{"compound": "otherwise clean Ge(001)-2×1", "system": "reaction PH2* → PH* + H* (decomposition of an adsorbed fragment; the group's H moves to a surface Ge atom that is bonded to its site, and its P atom bonds to a surface Ge atom that is bonded to its site) at neighbouring atoms of two dimers in one row (Ge-PH2 and Ge-H), 2.56 nm² cell", "method": "r2SCAN+rVV10", "remark": "not checked against measurements", "reaction energy (ΔE_rxn) [eV]": -0.07}
{"compound": "pristine NiAl (110) facet", "system": "N atom (bonded to 2 H and N, and to Al of the surface) of intact adsorbed N2H4, surface coverage 1.08 nm⁻²", "method": "PBEsol ΔSCF on r2SCAN+rVV10 geometries", "remark": "its lab check passed, but had no case like this", "N 1s BE (vs. EF, one-point calibration to experiment) [eV]": 400.85}